ordered W₀.₇₅Mo₀.₂₅S₂ in Pmm2, #25
functional: PET-OMAD-S+D3(BJ) (machine-learned potential)
cell volume per atom: 16.5 A^3/atom

ordered Mg₀.₂₅Zn₀.₂₅Cd₀.₅Se in Cm, #8
functional: r2SCAN meta-GGA
cell volume per atom: 26.6 A^3/atom